Calculated properties

| Crystal | Space group | System | Functional | Remark | Result |
|---|---|---|---|---|---|
| GaN (wurtzite), Ca content 8.33% and Zr content 8.33% of cation sites | - | zero pressure, one Ga40Ca4Zr4N48 SQS | DFT-r2SCAN | not checked against measurements | static dielectric constant perpendicular to c at fixed strain 10.66; static dielectric constant parallel to c at constant strain, ε∥^S 12.73 |
| amorphous TiO2 with 4.1 OH per 100 Å² of surface | - | tetrakis(dimethylamido)hafnium adsorbed on a full inhibitor layer of acetylacetone (enol) (bound by Hacac + OH* → C5H7O2* + H2O; 2.0 per nm²), less one molecule per cell,, supercell area of 1.46 nm² | transition-state theory on optB88-vdW//r²SCAN+rVV10 | not checked against measurements; one patch of a glass that a learned potential made; with estimated vibrations | activation energy of non-dissociative desorption at 250 °C (Arrhenius) 1.84 eV; log10 of the molecular desorption rate constant in s⁻¹ at 150 °C 2.0; log10 of the molecular desorption rate constant in s⁻¹ at 250 °C 6.2; log10 of the molecular desorption rate constant in s⁻¹ at 350 °C 9.1 |
| bare Ru(0001) | - | (cyclopentadienyl)tris(dimethylamido)hafnium adsorbed on a full inhibitor layer of CF3COOH (bound by CF3COOH → C2O2F3* + ½ H2; 6.3 per nm²), 1.57 nm² cell | transition-state theory on rev-vdW-DF2//r²SCAN+rVV10 | not checked against measurements; the adsorbed precursor is ionized, so this holds only at about one per cell; with estimated vibrations | activation energy of non-dissociative desorption at 250 °C (Arrhenius) 0.65 eV; log10 of the molecular desorption rate constant in s⁻¹ at 150 °C 11.3; log10 of the molecular desorption rate constant in s⁻¹ at 250 °C 12.8 |
| β-Si3N4(0001) with 6.0 F and 6.0 NH per nm² | - | recoil ejection of H from the surface, kick along the outward normal to the H atom, which has 1 H-N bond to the surface and lies 0.45 Å below the highest atom, 1.50 nm² cell at 0 K | DFT-r2SCAN | - | d(H–N) for the bond to the surface before the kick 1.02 Å; q_Bader of the kicked H (before the kick) 0.48 e; mean Bader charge ⟨q_N⟩ of its bonding partners before the recoil -1.99 e |
| baddeleyite-type hafnium(IV) oxide | - | S replacing O complexed with a H interstitial defect, charge +1, at a 3-fold site of O, C1 symmetry, atom: the defect's H, with 1 O and 1 Hf as neighbours | DFT-r2SCAN | - | O–H–Hf bond angle 66 degrees; d(H···O) to the closest acceptor that O–H points towards 1.89 Å; R(O···O) to the nearest acceptor faced by the O–H group 2.54 Å; O-H···O angle to the nearest acceptor that the O-H bond points toward 122 degrees |
| gas-phase reaction GaH2(OEt) → GaH2(OH) + C2H4 | - | - | ωB97M(2)//PBE0-D3(BJ) | not checked against measurements | enthalpy of reaction at 298 K 54.8 kJ/mol |
| gas-phase dissociative electron attachment e⁻ + TeMe(SiH3) → TeMe + SiH3⁻ | - | - | CCSD(T)//ωB97X-D3(BJ) | not checked against measurements | 0 K thermochemical limit for the reaction 1.18 eV |
| reaction Hhfac* → hfac* + H* on Cu(111) | - | Hhfac: hexafluoroacetylacetone (enol), hfac: hexafluoroacetylacetonate | rev-vdW-DF2 | - | breaking O-H bond distance at the TS 1.37 Å; imaginary frequency of the transition state (magnitude, rigid slab) 1124 cm⁻¹; Q_ads^TS (Bader, net) -0.65 e; ΔE_ZPE‡ for the forward reaction -0.23 eV |
| a-SiO2 functionalized with OH at 4.1 groups/nm² | - | O atom (in C6H15O3Si; bonded to C and Si; accepting an H bond from O) of the adsorbed product of the step O-H* + Si(OEt)4 → O-Si(OEt)3* + EtOH, surface concentration Γ = 0.69 nm⁻² | r²SCAN+rVV10 | one small patch, and a learned potential made the glass; the surface is metastable, as it has a lower form; the product may have lower forms | O–C bond length 1.45 Å; O–Si bond length 1.64 Å; acceptor···H separation in the H bond accepted from O–H 1.75 Å; vertical distance above the highest heavy atom of the adsorbate-free surface 0.7 Å |
| H-terminated 4H-SiC(0001) | - | reaction SiH3(g) + H* → SiH4(g) (abstraction by a radical) at a surface Si atom, surface supercell of 0.98 nm² | rev-vdW-DF2//r²SCAN+rVV10 | r2SCAN+rVV10 missed its lab check on barriers; a barrierless path may exist | Ea from the adsorbed state 0.10 eV; relative energy of the transition state (zero = separated reactants) -0.06 eV; Ea,rev (from adsorbed products) 0.18 eV; overall kinetic barrier for reaction and desorption (largest cumulative climb between any state and a later one) 0.13 eV |
| In-Ga-Zn oxide (amorphous, 1:3:6 metal atomic ratio) | - | O atom (of those within 4 Å) whose 1s level changes most at an O vacancy holding one H (charge +1) | LAK ΔSCF on r²SCAN geometries | not checked against measurements; a learned potential made the glass; without the cell's charged background, about 0.2 eV higher per unit of positive charge; some sites include a lasting rearrangement of the glass | mean O 1s core-level binding-energy shift over 12 sites (relative to the O mean in the defect-free film) 0.18 eV; O 1s chemical shift with respect to the average O 1s binding energy in the defect-free film, lowest of 12 sites -0.55 eV; highest of 12 site-resolved oxygen 1s binding-energy shifts, with the oxygen mean in the defect-free film taken as zero 0.86 eV |
| layer of chlorine (7.1 atoms/nm²) sandwiched between two (110) surfaces of C11b-type WSi2 | - | lower layer first, close-packed rows parallel | DFT-r2SCAN | this method missed its lab check; an idealized interface | work of separation W_sep at the weakest plane 0.40 J m⁻² |
| inward diffusion of F at the Si-terminated C54-TiSi2(111) surface | - | axes a < b < c, the most weakly bound atom of an adsorbed layer of 4.4 F atoms/nm² (3 per cell), with the others left on the surface, from its most stable site on the surface to that up to 2.15 Å deep | BEEF-vdW on rescaled rev-vdW-DF2 geometries | not checked against measurements; the clean surface is partly reconstructed; metastable, as a structure with another adatom moved lies lower; a lower route may have been missed; the saddle leads to a state with another adatom moved | overall barrier height excluding zero-point energy 3.08 eV |
| amorphous InGaZnO4 (cooled at 270 K/ps) | - | O atom (bonded to 2 In and 1 Zn; 1.73 Å from the defect) at interstitial H (charge -1; as a hydroxyl; nearest metals Zn at 2.6 Å, In at 2.6 Å, In at 2.7 Å, Ga at 3.0 Å and In at 3.4 Å) | DFT-r2SCAN | such values missed their lab check; a learned potential made the glass; metals trap two of the electrons, and in HSE06 such forms are almost never as stable as charge +1 | ¹⁷O quadrupolar coupling constant C_Q 3.11 MHz; quadrupolar asymmetry parameter ηQ 0.61 |
| loss of one O atom from adsorbed CFO to the Mo(110) surface, leaving CF* and O* | - | - | rev-vdW-DF2 | not checked against measurements | ΔrE for separately adsorbed species -1.55 eV |
| hydroxylated monoclinic ZrO2(-111) surface with a bridging OH density of 4.5 nm⁻² | - | reaction O-H* + SiH(NMe2)3 → O-SiH(NMe2)2* + HNMe2 (first ligand exchange), surface supercell of 1.33 nm² | HSE06-D3(BJ)//r²SCAN+rVV10 | not checked against measurements; a more strongly bound state lies off this path | energy of adsorption before reaction, with negative values for bound states -1.31 eV |
| Si(100)-(2×1), with one H on each dimer atom | - | reaction Si-H* + BuSH → Si-SBu* + H2 (BuSH = butanethiol), 1.18 nm² cell, gas at 10 Pa | transition-state theory on r²SCAN+rVV10 | this method missed its lab check on sticking probabilities; with estimated vibrations | log10(ν / s⁻¹) of the reaction out of the adsorbed state at 250 °C 12.0; log10 of the first-order rate constant for reaction of the adsorbed species, in s⁻¹, at 250 °C -2.8 |
| gaseous MoCl2(NCMe)2⁻ | - | quartet, anion of: bis(acetonitrile)dichloromolybdenum | ωB97X-D3(BJ) | a ground state's spin is unsure; the ion is at best metastable | r(Mo-Cl) (center to ligand) 2.462 Å; r(Mo-N) (center to ligand) 2.061 Å; Cl–Mo–Cl valence angle 180 degrees; angle subtended at Mo by Cl and N 90 degrees; N–Mo–N valence angle 180 degrees |
| orthorhombic ScPt2Si | Cmcm | at the r2SCAN equilibrium geometry, lattice constants ordered a < c < b | DFT-HSE06 | - | areal ballistic conductance for transport normal to the (001) plane 0.249 ×10¹⁵ S/m²; areal ballistic conductance for transport normal to the (100) plane 0.480 ×10¹⁵ S/m²; areal ballistic conductance for transport normal to the (010) plane 0.219 ×10¹⁵ S/m²; areal ballistic conductance for transport normal to the (110) plane 0.465 ×10¹⁵ S/m²; areal ballistic conductance for transport normal to the (101) plane 0.430 ×10¹⁵ S/m²; areal ballistic conductance for transport normal to the (011) plane 0.251 ×10¹⁵ S/m² |
| cubic iridium | Fm-3m | free-standing (110) slab, 0.68 nm thick,, 5 layers of atoms, upper face decorated with ordered hydrogen adatoms at an areal density of 9.5 nm⁻² | RPBE on rescaled r²SCAN geometries | functionals differ widely on its moments | maximum atomic magnetic moment 0.00 μB |
| an isolated pair of neutral Cl and Xe atoms | - | lowest electronic state found, head-on collision, by centre-of-mass energy | scalar-relativistic MP2 | not checked against measurements | distance of closest approach r0 at E = 1 eV 2.331 Å; distance of closest approach r0 at E = 3 eV 2.083 Å; distance of closest approach r0 at E = 10 eV 1.773 Å; distance of closest approach r0 at E = 30 eV 1.471 Å; distance of closest approach r0 at E = 100 eV 1.156 Å; distance of closest approach r0 at E = 300 eV 0.859 Å |
| monoclinic (P21/c) ZrO2 with Ce on 12.5% of the cation sites, with the dopants filling adjacent cation planes in turn, normal to the polar phase's b axis | - | stress-free, Zr28Ce4O64 cell | DFT (LDA) | not checked against measurements | average high-frequency dielectric constant ε∞ 5.60 |
| In-Ga-Zn oxide (amorphous, 2:1:2 metal atomic ratio) | - | O atom (bonded to 3 In and 1 Ga; 2.82 Å from the defect) at interstitial H (charge -1; as H on metal; nearest metals Zn at 1.8 Å, In at 1.8 Å, Zn at 3.0 Å, Ga at 3.0 Å and In at 3.0 Å) | DFT-r2SCAN | such values missed their lab check; a learned potential made the glass; usually not the lowest form at this charge; includes a lasting rearrangement of the glass | ¹⁷O quadrupolar coupling constant C_Q -2.63 MHz; quadrupolar asymmetry parameter ηQ 0.61 |
| gas-phase dissociation BMe3(NCMe)⁻ → BMe2(NCMe)⁻ + CH3 | - | NCMe: acetonitrile | ωB97M-V//ωB97X-D3(BJ) | not checked against measurements | dissociation energy at 0 K 2.08 eV |
| O vacancy with added N near the interface of amorphous HfO2 on monolayer WSe2 | - | 2.0 Å into the a-HfO2 from interface 1 | HSE06+D3(BJ) | one site in one model; the defect moves or rebonds away from this site; includes a wider rearrangement of the stack; a lower structure may be missing; not checked against measurements | binding energy (positive if bound) relative to a free N atom (Fermi level at the VBM of monolayer WSe2) 3.36 eV; binding energy (positive if bound) relative to a free N atom (Fermi level at mid-gap of monolayer WSe2) 5.55 eV; binding energy (positive if bound) relative to a free N atom (Fermi level at the CBM of monolayer WSe2) 8.18 eV |
| m-HfO2 (P21/c) with Zr on 25% of cation sites, layered dopant ordering in contiguous cation planes normal to the polar-phase c axis | - | variable-cell relaxation to zero stress, Hf24Zr8O64 supercell | HSE06 on r²SCAN+rVV10 geometries | not checked against measurements | relative energy with respect to the ferroelectric Pca2_1 phase -67.3 meV per formula unit |
| one Ne atom on free-standing monolayer h-BN with a ten-atom hole (two fused rings) whose 8 rim atoms each carry one H | - | the relaxed defect's two sides differ, and one is called the upper | transition-state theory on HSE06-D3(BJ) on r²SCAN+rVV10 geometries | not checked against measurements; rough, by a factor of ten or more; no tunnelling | log10 of the number of permeation-barrier crossings per pore per second from feed gas at 1 bar and 25 °C 4.6; log10 of the number of permeation-barrier crossings per pore per second from feed gas at 1 bar and 400 °C 5.8 |
| V_N in a TiN(001)/a-ZrO2/TiN(001) stack | - | interface 1, electrode-side interfacial plane, coordination 5 Ti, 8.6×10^13 cm^-2 | DFT-PBEsol | one site in one model; not checked against measurements | defect formation energy for electrons exchanged with the electrode Fermi level, with respect to N2 molecules 2.81 eV |
| O_i in an Pt(111)/a-ZrO2/Pt(111) stack | - | d = 1.1 Å from the electrode's outermost plane, interface 1, 9.9×10¹³ cm^-2 | DFT-HSE06 | one site in one model; run without spin; only its sign was checked against measurements | shift in electron barrier height (positive if the EWF increases) 0.00 eV |
| amorphous Al2O3 network | - | reaction Al-O + H2 → Al-H + H-O of one molecule with one Al-O bond, one bond selected for low ETS, r = 1.72 Å, CN(attacked Al) = 4 O, CN(leaving O) = 3 Al, θ(Al–O–Al) = 127° and 148° relative to the bond | PBE0-D3(BJ) on r²SCAN+rVV10 geometries | a learned potential made the glass | calculated band gap Eg at Γ of the pristine host (no molecule present) 6.23 eV; calculated HOMO–LUMO gap of the reactant-complex cell at Γ 6.14 eV |
| Co (0001), bare | - | MoO2Cl2 adsorbed on a full inhibitor layer of 3-hexyne (bound by hexyne → C6H9* + ½ H2; 3.4 per nm²), supercell area of 1.47 nm² | rev-vdW-DF2//r²SCAN+rVV10 | not checked against measurements | energy change on adsorption of the intact molecule (negative if bound) -0.38 eV |
| CO on 2×1-reconstructed Si0.5Ge0.5(100) with both atoms of each dimer capped by one Cl | - | adsorbed without dissociation, 0.82/nm² | r²SCAN+rVV10 | one random arrangement of the alloy | adsorbate net charge from Bader analysis 0.00 e; E_vac(after adsorption) − E_vac(before adsorption) -0.01 eV |